At the DFT-r2SCAN level, PdNi3Te4 (P-3m1, trigonal) shows a net magnetic moment μ of 0.00 μ_B/atom.
At the DFT-r2SCAN level, Mn2FeTaO6 (R3) shows a net magnetic moment μ of 0.50 μ_B/atom.
At the PBE+U level, Sr2Co2O5 (Pbam) (remark: the magnetic order is undecided) shows a net magnetic moment μ of 0.00 μ_B/atom.
At the r2SCAN+U level, VCa2O4 (I4/mmm, tetragonal) shows a net magnetic moment μ of 0.00 μ_B/atom.